Simulation summary

A surface Hf atom (bonded to 6 O, and to Cl of the adsorbate; 1.4 Å below the adsorbate-free surface's top heavy atom; one of 4 alike) beside intact adsorbed HfCl4 on bare, unpassivated (-111) surface of the monoclinic polymorph of HfO2 (θ = 0.76 nm⁻²) was studied in r2SCAN+rVV10 (remark: partly dissociated, with a bond stretched by over 18%), where its shortest bond length Hf-O equals 2.08 Å, its longest bond length Hf-O equals 2.17 Å and its bond length Hf-Cl (to the adsorbate) equals 2.73 Å.